Calculated properties

reactant complex of the gas-phase abstraction Sc(Me-amd)Cp2 + H → Sc(CH3NC(CH2)NCH3)Cp2 + H2, doublet; Me-amd: N,N'-dimethylacetamidinate
functional: ωB97X-D3(BJ)
C–H distance (bond broken in the reaction): 1.10 Å
C-H Mayer bond order (bond broken by the reaction): 0.94
interatomic distance for the H-H bond made in the reaction: 3.11 Å
H–H Mayer bond order (bond formed in the reaction): 0.00